Calculated properties

compound; space group; case; functional; remark; result
Rh5Al; P4/mmm; -; DFT-LDA; -; average volume per atom 13 Å³ per atom
Mg2Cd2ZnS5; Imm2; -; HSE; -; theoretical band gap E_g 3.1 eV
Zn3CdO2Se2; C2; -; r2SCAN+D3(BJ)-ATM; -; conduction-band effective mass 0.11 m_e
Sc3HfGa2C2; P3m1; -; SevenNet-l3i5 (machine-learned potential); -; lowest Γ-point phonon frequency excluding acoustic modes (imaginary reported as negative) 62.34 cm⁻¹
Ti2Nb2CN3; Imm2; -; OFR2; -; DOS within ~0.2 eV of E_F 0.407 states/eV per atom
YTaN2O; Fmm2; -; GGA-PBEsol; without LO-TO splitting; top zone-centre optical mode 939 cm⁻¹
ZrPtGe; F-43m; (001) in-plane biaxial strain of -1.5%; PET-OMat-S (machine-learned potential); -; "strain energy 5.349 meV per atom; avg. in-plane stress (+ = tension) -2.906 GPa"
RuGe2; C2/m; 20 GPa; WC; -; DOS within ~0.2 eV of E_F 0.193 states/eV per atom